DFT results

Q: What does r2SCAN+rVV10 give for RuO4 adsorbed on a full inhibitor layer of pyridine (bound by pyridine → C5H4N* + ½ H2; 4.7 per nm²) on clean (111) surface of copper (1.48 nm² of surface per supercell) (remark: not checked against measurements; the inhibitors move aside, over an unknown barrier)?
A: The ΔE_ads for the molecularly adsorbed state (negative = stable) is -2.71 eV.

Task: estimate the optB88-vdW//r2SCAN+rVV10 result for tetrakis(tert-butoxo)hafnium adsorbed on a full inhibitor layer of ethanol (bound by EtOH → C2H5O* + ½ H2; 6.7 per nm²) on clean (110) surface of tungsten (1.48 nm² of surface per supercell) (remark: not checked against measurements).
Answer: ΔE_ads for the molecularly adsorbed state (negative = stable) -1.11 eV

Task: estimate the rev-vdW-DF2//r2SCAN+rVV10 result for ethanethiol adsorbed on a-HfO2 with an OH site density of 6.7 sites/nm² (1.19 nm² of surface per supercell) (remark: not checked against measurements; one patch of a glass that a learned potential made).
Answer: ΔE_ads for the molecularly adsorbed state (negative = stable) -0.81 eV

Task: estimate the r2SCAN+rVV10 result for HfCl4 adsorbed on a full inhibitor layer of butanoic acid (bound by nPrCOOH + OH* → C4H7O2* + H2O; 3.4 per nm²) on amorphous SiO2 with 4.1 OH per nm² (1.45 nm² cell) (remark: not checked against measurements; one patch of a glass that a learned potential made; the slab has a lower form).
Answer: ΔE_ads for the molecularly adsorbed state (negative = stable) -1.65 eV

Q: What does optB88-vdW//r2SCAN+rVV10 give for NH3 adsorbed on a full inhibitor layer of bis(dimethylamino)dimethylsilane (bound by SiMe2(NMe2)2 → SiC6H17N2* + ½ H2; 1.9 per nm²) on clean (0001) surface of ruthenium (1.57 nm² of surface per supercell) (remark: r2SCAN+rVV10 missed its lab check on layers' densities and losses; the reference surface relaxed to a lower form)?
A: The ΔE_ads for the molecularly adsorbed state (negative = stable) is -0.46 eV.

Q: What does optB88-vdW//r2SCAN+rVV10 give for Mo(CO)6 adsorbed on a full inhibitor layer of benzenethiol (bound by PhSH + NH2* → C6H5S* + NH3; 3.4 per nm²) on non-crystalline Si3N4 with 4.3 surface NH2 and 4.3 surface NH per square nanometer (1.16 nm² of surface per supercell) (remark: not checked against measurements; one patch of a glass that a learned potential made; the slab has a lower form)?
A: The ΔE_ads for the molecularly adsorbed state (negative = stable) is -0.58 eV.

Task: estimate the rev-vdW-DF2//r2SCAN+rVV10 result for butanethiol adsorbed on TiN(111) fully covered by F atoms sitting where the next N layer would be (0.93 nm² of surface per supercell) (remark: not checked against measurements).
Answer: ΔE_ads for the molecularly adsorbed state (negative = stable) -0.38 eV

Q: What does ωB97M-V//r2SCAN+rVV10 give for bis(tert-butylimido)bis(dimethylamido)molybdenum adsorbed on a full inhibitor layer of acetylacetone (enol) (bound by Hacac + OH* → C5H7O2* + H2O; 3.6 per nm²), less one molecule per cell, on a-Al2O3 with an OH site density of 7.2 sites/nm² (1.11 nm² of surface per supercell) (remark: not checked against measurements; crowded by its periodic images; one patch of a glass that a learned potential made; the slab has a lower form)?
A: The ΔE_ads for the molecularly adsorbed state (negative = stable) is -1.25 eV.